Simulation summary

Compound	Space group	Functional	Result
MoNbO₄	Pmn2₁, #31	PET-MAD-S 1.6 (machine-learned potential)	shear modulus (Hill average) 90.57 GPa; Young's modulus (Hill average) 239.4 GPa; Poisson's ratio (Hill average) 0.321; longitudinal speed of sound in a polycrystal 7.484 km/s; transverse speed of sound in a polycrystal 3.839 km/s; elastic Debye temperature 569.0 K
HfZrO4	Cmmm	PBEsol	shear modulus (Hill average) 100.4 GPa; Young's modulus (Hill average) 261.4 GPa; Poisson's ratio (Hill average) 0.302; longitudinal speed of sound in a polycrystal 6.927 km/s; transverse speed of sound in a polycrystal 3.692 km/s